DFT results

Potassium diffusing by the vacancy mechanism in ScAl in Pm-3m (Al sublattice, paired with V_Al, rich limits at the elemental references or the onset of spontaneous vacancy formation, other compounds not considered) was studied in r²SCAN (remark: this method missed its lab check; the whole cell distorts, so it may depend on the cell's size; diffusion in real samples may be far faster), where its activation energy of diffusion with equilibrium vacancies (Sc-rich) equals 2.76 eV and its activation energy of diffusion with equilibrium vacancies (Al-rich) equals 3.75 eV.